Computed values

Crystal	Case	Functional	Remark	Result
amorphous phase of InGaZnO₄ (270 K/ps quench)	O atom (bonded to 1 Ga and 3 Zn; 3.16 Å from the defect) at interstitial H (charge -1; as a hydroxyl; nearest metals Zn at 2.4 Å, Zn at 2.5 Å, In at 2.7 Å, In at 2.8 Å and Ga at 3.2 Å)	r2SCAN	such values missed their lab check; a learned potential made the glass; metals trap two of the electrons, and in HSE06 such forms are almost never as stable as charge +1	¹⁷O C_Q 1.84 MHz; ηQ 0.85
α-cristobalite SiO2(101) with 4.9 single silanols per nm²	O atom (bonded to O and Si of the surface) of reacted atomic O (turned into HO2 (with OH from the slab, on Si)), coverage 0.61 per nm²	r2SCAN ΔSCF on r2SCAN+rVV10 geometries	its lab check passed, but had no case like this; other products may be lower	O 1s BE shift from the substrate line (initial-state part only) 1.22 eV